Computed values

Q: What does r2SCAN give for an interstitial H atom adjacent to a native O interstitial in alpha-Al2O3 (charge -1, C1 symmetry, local vibrational mode: the highest of 5, mainly a stretch of O-H)?
A: The kinetic energy distribution (KED) fraction for the H atom in the defect is 0.94, the fraction of the mode's kinetic energy on one O atom 0.99 Å from the defect H atom is 0.05 and the polar angle θ of the displacement relative to c (defect H) is 40 °.

Task: estimate the r2SCAN result for a Ga atom (bonded to 4 O at 1.82 to 1.89 Å) in low-density amorphous InGaZnO4 (4.75 g/cm³) (melt-quench model no. 2, without defects) (remark: such values missed their lab check; a learned potential made the glass).
Answer: ⁷¹Ga quadrupolar coupling constant C_Q 16.4 MHz and EFG asymmetry parameter η 0.74

Q: What does HSE06 ΔSCF on r²SCAN+rVV10 geometries give for a surface Si atom (bonded to 2 O and 2 C; 1.8 Å below the surface's top heavy atom) of amorphous SiO2 with 4.1 Si-CH3 per nm² (remark: its lab check passed, but had no case like this; one small patch, and a learned potential made the glass)?
A: The Si 2p3/2 XPS binding energy on the vacuum scale with single-line experimental calibration is 106.67 eV and the E_B(Si 2p3/2) − E_B(substrate Si 2p3/2) is -1.43 eV.

Task: estimate the r²SCAN+rVV10//rev-vdW-DF2 result for the reaction H2* → 2 H* on Si-terminated CoSi2(111) precovered with 13.5 Si per nm² (periodic surface cell of 1.12 square nanometres) (remark: the same calculation in rev-vdW-DF2 missed its lab check on clean surfaces' barriers; the saddle has no imaginary mode on a rigid slab).
Answer: forward activation barrier from the adsorbed reactant 0.58 eV, reverse activation barrier from the separately adsorbed products 1.55 eV and E_TS − E(gas-phase reactant) 0.51 eV